Simulation summary

## non-crystalline Ga-Zn oxide of metal composition Ga:Zn = 1:5, Zn atom (neighbours O at 1.90, 1.96, 1.96 and 2.01 Å; nearest metal Zn at 2.59 Å; 3.76 Å from the defect) at an O vacancy (charge +2; the missing O was bonded to 1 Ga and 2 Zn; nearest metals Ga at 2.4 Å, Zn at 2.7 Å, Zn at 2.7 Å, Zn at 2.7 Å and Zn at 2.8 Å)
HSE06 on r2SCAN geometries results
remark: such values missed their lab check; a learned potential made the glass; the sign means little, as η is near 1
nuclear quadrupole coupling constant C_Q of ⁶⁷Zn: -17.8 MHz
quadrupolar asymmetry: 0.88